Simulation summary

- NbAlC(110) slab [P4/nmm], slab thickness = 4.4 Å: PBEsol+DMFT calculated band gap 0.00 eV
- RbKMgSnTe4 [I222]: HSE calculated band gap 1.84 eV
- Li2BrI(110) slab [I-42d], slab thickness = 4.3 Å: HSE calculated band gap 5.83 eV
- LiTiPtAl [P4/nmm]: r²SCAN volume 15.0 Å³/atom